| formula | space group | system | functional | density of states within about 0.4 eV of the Fermi energy [states/eV per atom] |
|---|---|---|---|---|
| hexagonal NbNi2Al | P63/mmc, no. 194 | neutral nickel antisite on the niobium site, 32 atoms per supercell | r²SCAN | 0.591 |